First-principles data

Formula & System & Method & Remark & Result \\
\hline
amorphous Nb2O5 & reaction Nb-O + HF → Nb-F + H-O of one molecule with one Nb-O bond, at one 2 Å bond picked as typical, with the attacked Nb bonded to 6 O, and the leaving O to 2 Nb at an angle of 163° to the bond & r2SCAN+rVV10 & barely checked against measurements; a learned potential made the glass; other bonds change too; probably about 0.2 eV too low, to judge by coupled cluster on molecules; the search is unsure in glasses with a metal; the attacked bond doesn't fully break & transition-state energy (relative to the free gas and the empty glass) 0.20 eV \\
surface-fluorinated bixbyite Y$_{2}$O$_{3}$(111) (F coverage: 3.1 atoms/nm²) & ligand transfer F* + Al(CH3)3 → CH3* + AlF(CH3)2, which hands CH3 to a top Y atom (originally bonded to 3 O and 3 F), 1.94 nm² cell & HSE06-D3(BJ)//r2SCAN+rVV10 & r2SCAN+rVV10 missed its lab check on barriers; a higher saddle may lie on the way; a lower path may exist; the barrier may be largely the molecule's release from another site; the saddle may be that of another motion & transition-state energy (relative to the separated reactants) 0.21 eV; reverse barrier (from the adsorbed products) 2.34 eV \\
amorphous phase of GeO$_{2}$ & reaction Ge-O + NH3 → Ge-NH2 + H-O of one molecule with one Ge-O bond, at one 1.77 Å bond picked as typical, with the attacked Ge bonded to 4 O, and the leaving O to 2 Ge at an angle of 113° to the bond & PBE0-D3(BJ) on r2SCAN+rVV10 geometries & barely checked against measurements; a learned potential made the glass; other bonds change too; probably about 0.2 eV too low, to judge by coupled cluster on molecules; the attacked bond doesn't fully break & transition-state energy (relative to the free gas and the empty glass) 1.15 eV \\
amorphous phase of CaMgSi$_{2}$O$_{6}$ & reaction Mg-O + NH3 → Mg-NH2 + H-O of one molecule with one Mg-O bond, lowest found in a search over such bonds & r2SCAN+rVV10 & barely checked against measurements; a learned potential made the glass; probably about 0.2 eV too low, to judge by coupled cluster on molecules; the search is unsure in glasses with a metal; not counting bonds whose product is barely a minimum & transition-state energy (relative to the free gas and the empty glass) 0.81 eV \\
hydroxylated anatase TiO2(001), with 4.7 terminal OH per nm² & reaction O-H* + TiCp(NMe2)3 → O-Ti(NMe2)3* + CpH (first ligand exchange), 1.28 nm² cell & rev-vdW-DF2//r2SCAN+rVV10 & r2SCAN+rVV10 missed its lab check on barriers; a barrierless path may exist; a lower path may exist & transition-state energy (relative to the separated reactants) 0.35 eV \\
amorphous SrTiO3 & reaction Ti-O + NH3 → Ti-NH2 + H-O of one molecule with one Ti-O bond, at one 1.83 Å bond picked as typical, with the attacked Ti bonded to 5 O, and the leaving O to 2 Ti and 2 Sr at angles of 90°, 94° and 129° to the bond & r2SCAN on r2SCAN+rVV10 geometries & barely checked against measurements; a learned potential made the glass; other bonds change too; probably about 0.2 eV too low, to judge by coupled cluster on molecules; the search is unsure in glasses with a metal; the attacked bond doesn't fully break & transition-state energy (relative to the free gas and the empty glass) 2.02 eV \\
amorphous Ta3N5 & reaction Ta-N + NH3 → Ta-NH2 + H-N of one molecule with one Ta-N bond, at one 2.04 Å bond picked as typical, with the attacked Ta bonded to 6 N, and the leaving N to 4 Ta at angles of 99°, 112° and 127° to the bond & PBE0-D3(BJ) on r2SCAN+rVV10 geometries & barely checked against measurements; a learned potential made the glass; other bonds change too; probably about 0.2 eV too low, to judge by coupled cluster on molecules; the search is unsure in glasses with a metal; the attacked bond doesn't fully break & transition-state energy (relative to the free gas and the empty glass) 2.68 eV \\
amorphous SiOₓ with x = 1.75 (modelled as Si40O70) & reaction Si-Si + HCl → Si-Cl + H-Si of one molecule with one Si-Si bond, at one 2.34 Å bond picked as typical, with the attacked Si bonded to 3 O and 1 Si, and the leaving Si to 3 O and 1 Si at angles of 102°, 115° and 120° to the bond & PBE0-D3(BJ) on r2SCAN+rVV10 geometries & barely checked against measurements; the glass is a bond-switching model; other bonds change too; probably about 0.2 eV too low, to judge by coupled cluster on molecules; the highest of 2 saddles & transition-state energy (relative to the free gas and the empty glass) 1.52 eV; activation barrier (from the molecule's lowest state beside the bond) 1.73 eV \\
hydroxylated monoclinic HfO$_{2}$($\bar{1}$11) with 2.3 terminal and 2.3 bridging OH/nm² & reaction Co(CO)3(NO) → Co(CO)2(NO)* + CO (neutral ligand's displacement), 1.31 nm² cell & HSE06-D3(BJ)//r2SCAN+rVV10 & not checked against measurements; a higher saddle may lie on the way; its electronic state is in doubt & transition-state energy (relative to the separated reactants) 0.00 eV; reverse barrier (from the adsorbed products) 0.20 eV \\
hydrogenated amorphous silicon carbide (a-SiC:H, 42 at.% H, Si$_{40}$C$_{44}$H$_{60}$ cell) & reaction Si-H + HBr → Si-Br + H2 of one molecule with one Si-H bond, at one 1.49 Å bond picked for a low transition state, with the attacked Si bonded to 1 H and 3 C, and the leaving H to 1 Si & PBE0-D3(BJ) on r2SCAN+rVV10 geometries & barely checked against measurements; the glass is a bond-switching model; probably about 0.2 eV too low, to judge by coupled cluster on molecules & transition-state energy (relative to the free gas and the empty glass) 0.54 eV; activation barrier (from the molecule's lowest state beside the bond) 0.66 eV \\
amorphous silicon oxycarbide with 9% C and no H (modelled as Si42C10O64) & reaction Si-O + CH3OH → Si-OCH3 + H-O of one molecule with one Si-O bond, at one 1.67 Å bond picked for a low transition state, with the attacked Si bonded to 4 O, and the leaving O to 2 Si at an angle of 133° to the bond & r2SCAN+rVV10 & barely checked against measurements; the glass is a bond-switching model; probably about 0.2 eV too low, to judge by coupled cluster on molecules & transition-state energy (relative to the free gas and the empty glass) -0.43 eV \\
GaN(0001), with OH on three in four of the top Ga atoms and H2O on the rest & reaction O-H* + AlMe3 → O-AlMe2* + CH4 (first ligand exchange), 1.05 nm² cell & ωB97M-V//r2SCAN+rVV10 & r2SCAN+rVV10 missed its lab check on barriers; the polar slab has an unscreened field & transition-state energy (relative to the separated reactants) -0.84 eV; reverse barrier (from the adsorbed products) 2.23 eV \\
InN(0001) with H background coverage around the reaction site & reaction SiH2(g) + NH2* → NH(SiH3)* (insertion in a surface bond) at a surface In atom, H on three top atoms in four, a neighbouring In bears H, 1.30 nm² cell & rev-vdW-DF2//r2SCAN+rVV10 & not checked against measurements; a higher saddle may lie on the way; a structure isn't fully relaxed; the surface rearranged as it relaxed & transition-state energy (relative to the separated reactants) -0.37 eV \\
amorphous Y2Si2O7 & reaction Si-O + HF → Si-F + H-O of one molecule with one Si-O bond, at one 1.67 Å bond picked as typical, with the attacked Si bonded to 4 O, and the leaving O to 2 Si at an angle of 123° to the bond & PBE0-D3(BJ) on r2SCAN+rVV10 geometries & barely checked against measurements; a learned potential made the glass; other bonds change too; probably about 0.2 eV too low, to judge by coupled cluster on molecules; the search is unsure in glasses with a metal; the highest of 2 saddles; the H passes by way of another atom; a higher saddle may lie on the way & transition-state energy (relative to the free gas and the empty glass) 1.57 eV; activation barrier (from the molecule's lowest state beside the bond) 2.47 eV \\
amorphous phase of InGaZnO$_{4}$ & reaction Zn-O + H2 → Zn-H + H-O of one molecule with one Zn-O bond, lowest found in a search over such bonds & r2SCAN+rVV10 & barely checked against measurements; a learned potential made the glass; probably about 0.2 eV too low, to judge by coupled cluster on molecules; the search is unsure in glasses with a metal; reducing the cations instead may be far more favourable & transition-state energy (relative to the free gas and the empty glass) 0.80 eV \\
amorphous phase of MgSiO$_{3}$ & reaction Mg-O + H2 → Mg-H + H-O of one molecule with one Mg-O bond, at one 1.99 Å bond picked as typical, with the attacked Mg bonded to 5 O, and the leaving O to 1 Si and 2 Mg at angles of 121° and 145° to the bond & r2SCAN+rVV10 & barely checked against measurements; a learned potential made the glass; other bonds change too; probably about 0.2 eV too low, to judge by coupled cluster on molecules; the search is unsure in glasses with a metal; the attacked bond doesn't fully break; a higher saddle may lie on the way & transition-state energy (relative to the free gas and the empty glass) 2.00 eV; activation barrier (from the molecule's lowest state beside the bond) 1.79 eV \\
amorphous phase of La$_{2}$Si$_{2}$O$_{7}$ & reaction La-O + CH3OH → La-OCH3 + H-O of one molecule with one La-O bond, at one 2.16 Å bond picked for a low transition state and for a low product, with the attacked La bonded to 6 O, and the leaving O to 3 La at angles of 127° and 138° to the bond & PBE0-D3(BJ) on r2SCAN+rVV10 geometries & barely checked against measurements; a learned potential made the glass; other bonds change too; probably about 0.2 eV too low, to judge by coupled cluster on molecules; the search is unsure in glasses with a metal; the attacked bond doesn't fully break & transition-state energy (relative to the free gas and the empty glass) -0.17 eV \\
amorphous TiSi2O6 & reaction Ti-O + NH3 → Ti-NH2 + H-O of one molecule with one Ti-O bond, lowest found in a search over such bonds & rev-vdW-DF2 on r2SCAN+rVV10 geometries & barely checked against measurements; a learned potential made the glass; probably about 0.2 eV too low, to judge by coupled cluster on molecules; the search is unsure in glasses with a metal; a higher saddle may lie on the way & transition-state energy (relative to the free gas and the empty glass) 0.10 eV \\
amorphous phase of Zr$_{2}$Al$_{2}$O$_{7}$ & reaction Zr-O + NH3 → Zr-NH2 + H-O of one molecule with one Zr-O bond, lowest found in a search over such bonds & PBE0-D3(BJ) on r2SCAN+rVV10 geometries & barely checked against measurements; a learned potential made the glass; probably about 0.2 eV too low, to judge by coupled cluster on molecules; the search is unsure in glasses with a metal; the attacked bond doesn't fully break & transition-state energy (relative to the free gas and the empty glass) 0.91 eV \\
α-cristobalite SiO$_{2}$(101) with an F coverage of 4.9 nm⁻² & etch step (*O)2SiF2 + F(g) → (*O)SiF3 + *O• (F• breaking the Si-O back bond, from the Si side; once the site has reacted with 1 HF), 1.63 nm² cell & ωB97M-V//r2SCAN+rVV10 with a CCSD(T) cluster correction & this method missed its lab check on barriers; a barrierless path may exist; a structure isn't fully relaxed; semilocal DFT tends to lower or remove radicals' barriers & transition-state energy (relative to the separated reactants) 0.32 eV \\
amorphous As2Se3 & reaction Se-Se + H2O → Se-OH + H-Se of one molecule with one Se-Se bond, at one 2.36 Å bond picked for a low product, with the attacked Se bonded to 1 Se and 1 As, and the leaving Se to 1 Se and 1 As at an angle of 108° to the bond & r2SCAN+rVV10 & barely checked against measurements; a learned potential made the glass; other bonds change too; probably about 0.2 eV too low, to judge by coupled cluster on molecules; the highest of 2 saddles; a higher saddle may lie on the way & transition-state energy (relative to the free gas and the empty glass) 1.82 eV; activation barrier (from the molecule's lowest state beside the bond) 2.34 eV \\
amorphous phase of Si$_{4}$O$_{5}$N$_{2}$ & reaction Si-O + HCl → Si-Cl + H-O of one molecule with one Si-O bond, at one 1.62 Å bond picked as typical, with the attacked Si bonded to 3 O and 1 N, and the leaving O to 2 Si at an angle of 124° to the bond & r2SCAN+rVV10 & barely checked against measurements; a learned potential made the glass; probably about 0.2 eV too low, to judge by coupled cluster on molecules; the attacked bond doesn't fully break & transition-state energy (relative to the free gas and the empty glass) 1.69 eV; activation barrier (from the molecule's lowest state beside the bond) 1.80 eV \\
Si$_{30}$B$_{8}$O$_{72}$ glass (a borosilicate with cation ratio B:Si = 4:15) & reaction Si-O + H2 → Si-H + H-O of one molecule with one Si-O bond, at one 1.62 Å bond picked as typical, with the attacked Si bonded to 4 O, and the leaving O to 2 Si at an angle of 136° to the bond & r2SCAN+rVV10 & barely checked against measurements; the glass is a bond-switching model; probably about 0.2 eV too low, to judge by coupled cluster on molecules & transition-state energy (relative to the free gas and the empty glass) 2.65 eV; activation barrier (from the molecule's lowest state beside the bond) 2.58 eV \\
TiN(100) surface, no adsorbates or surface termination groups & reaction CoCp(CO)2 → Co(C5H5)(CO)* + CO* (dissociative adsorption), 1.16 nm² cell & r2SCAN+rVV10 & this method missed its lab check on barriers & transition-state energy (relative to the separated reactants) -1.04 eV; reverse barrier 0.03 eV \\